With rev-vdW-DF2, we obtain for a (11-20)-oriented ordered ZnS₀.₅Se₀.₅ surface in R3m (4.0 Å thick layer) an electron affinity of 3.67 eV.
Calculations on a (100)-oriented ordered AlP₀.₆As₀.₄ surface in Imm2 (5.9 Å thick layer) with GGA-PBEsol yield an electron affinity of 5.22 eV.